Calculated properties

wurtzite GaN with Mg on 12.5% of the cation sites and W on 4.17% of the cation sites (stress-free, one quasi-random Ga40Mg6W2N48 cell) was studied in r2SCAN+rVV10, where its mean Born effective charge of N, ⊥ c equals -2.61 e and its mean Z*_zz of N (z ∥ c) equals -2.77 e.